{"formula": "W", "sg": "Pm3̄n, cubic", "case": "Ca_{W}, lowest-energy inequivalent site", "xc": "optB86b-vdW on r2SCAN geometries", "remark": "not checked against measurements", "solution energy (against bulk Ca) [eV]": 3.49}
{"formula": "gaseous Zr(vinyl)4", "case": "name: tetravinylzirconium", "xc": "binary-encounter-Bethe (BEB) theory on Hartree-Fock orbitals with an ωB97M-V threshold", "remark": "not checked against measurements", "electron-impact ionization rate coefficient (Maxwellian electrons, kT = 2 eV) [m³/s]": 8.7e-16}
{"formula": "the aqueous cleavage of the Si-O bond of Si(OH)2-O in the ring Si(OH)2O(SiH2O) (a cluster model of strained SiO2) by F⁻ with NH4⁺", "case": "3 further explicit waters, etchant at 1 mol/L, its parts already together, associative path", "xc": "ωB97M-V/SMD//B3LYP-D4", "remark": "this method missed its lab check", "gas-phase electronic part of the Gibbs energy barrier at 25 °C [kJ/mol]": -86.6, "continuum solvation part of the Gibbs energy barrier at 25 °C [kJ/mol]": 37.5, "zero-point part of the Gibbs energy barrier at 25 °C [kJ/mol]": 12.1, "thermal enthalpy part of the Gibbs energy barrier at 25 °C [kJ/mol]": -2.3, "entropic (-TΔS) part of the Gibbs energy barrier at 25 °C [kJ/mol]": 58.4}
{"formula": "free-standing (101) slab of polar orthorhombic (Pca21) ZrO₂ with 5 cation layers", "case": "c as the polar axis, unpassivated", "xc": "one-shot HSE06 on r2SCAN+rVV10 orbitals and geometries", "remark": "this method missed its lab check; it may have no barrier to the lower form; only metastable; the k-mesh can miss a band edge", "ionisation energy (from the bulk band edge, polarization's positive face) [eV]": 6.53, "ionisation energy (from the bulk band edge, polarization's negative face) [eV]": 7.92}